Computed values

## triclinic Ag1 Au5 In6 Sn3 in P1, No. 1, substitutional Ga on the In site (Ga_In) (site 1 of 6), 1/12 substitution
DFT-PBEsol results
ΔE_sub: 0.15 eV

## Hf₂TlC MAX phase, substitutional In on the Tl site (In_Tl), 1/8 substitution
DFT-PBEsol results
ΔE_sub: -0.26 eV

## trigonal Al3 Ga5 Se5 Te3 in P3m1, No. 156, substitutional P on the Se site (P_Se) (site 5 of 5), 1/15 substitution
HSE06+D3(BJ) results
remark: doubtful: it includes the strain energy of another functional's geometry
ΔE_sub: 1.71 eV

## orthorhombic Hg1 Mg3 Se4 in Pmn2₁, No. 31, substitutional Bi on the Hg site (Bi_Hg), 1/4 substitution
vdW-DF-cx results
remark: doubtful: it includes the strain energy of another functional's geometry
ΔE_sub: 1.39 eV

## A15 tungsten, Pd at a substitutional site (Pd_W) (12-fold site), 1/32 substitution
DFT-r2SCAN results
ΔE_sub: 0.45 eV

## monoclinic Mg1 Pb4 S2 Se3 in Cm, No. 8, substitutional Bi on the Pb site (Bi_Pb) (site 4 of 4), 1/12 substitution
DFT-r2SCAN results
ΔE_sub: 1.36 eV

## HP2-silicon disulfide, substitutional Li on the Si site (Li_Si) (site 2 of 3), 1/12 substitution
PET-OMat-S (machine-learned potential) results
ΔE_sub: 1.51 eV

## Sc2Pd in Fd-3m, Ag substituting for Pd, 1 in 8
DFT-PBEsol results
ΔE_sub: 1.32 eV

## monoclinic In1 Na3 P2 in P2₁/c, No. 14, substitutional Ge on the In site (Ge_In) (site 1 of 2), 1/8 substitution
rSCAN results
remark: doubtful: it includes the strain energy of another functional's geometry
ΔE_sub: 1.21 eV

## body-centered cubic sodium, Zr at a substitutional site (Zr_Na), 1/32 substitution
r²SCAN+SOC results
remark: doubtful
ΔE_sub: 3.36 eV

## CrPt4Cu3 in C2/m, Ni substituting for Cu (next to 4 Cr and 8 Pt), 1 in 12
DFT-PBEsol results
ΔE_sub: -0.05 eV

## AgCuGa in P-6m2, Zn substituting for Ga, 1 in 12
DFT-HSE06 results
remark: doubtful: it includes the strain energy of another functional's geometry
ΔE_sub: -0.29 eV

## tetragonal Ba1 Cu2 O2 in I4₁/amd, No. 141, substitutional H on the O site (H_O), 1/12 substitution
DFT-r2SCAN results
ΔE_sub: 4.49 eV

## tetragonal Al1 Co1 Ga4 in I4/mcm, No. 140, substitutional Sn on the Al site (Sn_Al), 1/4 substitution
DFT-r2SCAN results
ΔE_sub: 0.97 eV

## YSc5N6 in P4/mmm, Hf substituting for Sc (site 2 of 3), 1 in 20
MACE-MPA-0+D3(BJ) (machine-learned potential) results
ΔE_sub: -0.65 eV

## monoclinic Ga3 In2 P4 Sb1 in Cm, No. 8, substitutional Se on the P site (Se_P) (site 4 of 4), 1/12 substitution
r²SCAN+SOC results
ΔE_sub: 0.37 eV

## HfSn2Se6, Ta substituting for Hf in a sheet, 1 in 4
DFT-r2SCAN results
remark: doubtful
ΔE_sub: 1.58 eV

## orthorhombic Nb1 Pt1 Si1 in Pnma, No. 62, substitutional Ta on the Nb site (Ta_Nb), 1/8 substitution
DFT-r2SCAN results
ΔE_sub: 0.32 eV

## tetragonal Pt4 Ru5 in I4/mmm, No. 139, substitutional Cu on the Pt site (Cu_Pt), 1/12 substitution
MACE-MPA-0 (machine-learned potential) results
ΔE_sub: 0.55 eV

## Hg2Zn2S3Te in Pm, Al substituting for Zn (site 2 of 4), 1 in 8
DFT-r2SCAN results
ΔE_sub: 0.06 eV

## velikite (Cu₂HgSnS₄), substitutional Pb on the Sn site (Pb_Sn), 1/4 substitution
DFT-HSE06 results
remark: doubtful: it includes the strain energy of another functional's geometry
ΔE_sub: 1.17 eV

## trigonal Al8 Ca1 Mg3 in P3m1, No. 156, substitutional Ge on the Al site (Ge_Al) (site 4 of 4), 1/24 substitution
DFT (LDA) results
remark: doubtful: it includes the strain energy of another functional's geometry
ΔE_sub: -0.07 eV

## monoclinic Ca3 Ni6 Pd2 Pt1 in C2/m, No. 12, substitutional Ag on the Ni site (Ag_Ni), 1/18 substitution
DFT-HSE06 results
remark: doubtful: it includes the strain energy of another functional's geometry
ΔE_sub: 0.17 eV

## rhombohedral Hf2 Mo3 Nb1 in R3̄m, No. 166, substitutional Ta on the Hf site (Ta_Hf), 1/8 substitution
DFT-PBEsol results
ΔE_sub: 0.42 eV

## stannite Cu2CdSnS4 in I-42m, Mn substituting for Cu, 1 in 8
DFT-r2SCAN results
ΔE_sub: -0.36 eV

## tetragonal Mo2 Ni1 Ti3 in P4/mmm, No. 123, substitutional Hf on the Mo site (Hf_Mo), 1/8 substitution
DFT-PBEsol results
ΔE_sub: 0.61 eV

## tetragonal B1 Ga4 P5 in I4̄m2, No. 119, substitutional Ge on the P site (Ge_P) (site 2 of 3), 1/25 substitution
DFT-HSE06 results
remark: doubtful: it includes the strain energy of another functional's geometry
ΔE_sub: 1.69 eV

## monoclinic Se8 Ta1 Ti1 Zr2 in C2/m, No. 12, substitutional Br on the Se site (Br_Se) (site 1 of 4), 1/16 substitution
rVV10 results
ΔE_sub: -0.47 eV

## LiNbO3-type ZnGeO3 in R3c, As substituting for Ge, 1 in 8
AM05 results
remark: doubtful: it includes the strain energy of another functional's geometry
ΔE_sub: 2.52 eV

## tetragonal Ge (germanium) in P4₃2₁2, No. 96, Pd at a substitutional site (Pd_Ge) (site 1 of 2), 1/48 substitution
DFT-PBEsol results
ΔE_sub: 0.63 eV

## orthorhombic Cd1 Mg6 O8 Zn1 in Cmmm, No. 65, substitutional Sb on the Mg site (Sb_Mg) (site 2 of 2), 1/12 substitution
DFT-r2SCAN results
ΔE_sub: 8.16 eV

## monoclinic Al3 As8 Ga4 In1 in Pm, No. 6, substitutional Hg on the Al site (Hg_Al) (site 1 of 3), 1/6 substitution
PBEsol+D3(BJ) results
remark: doubtful: it includes the strain energy of another functional's geometry
ΔE_sub: 1.69 eV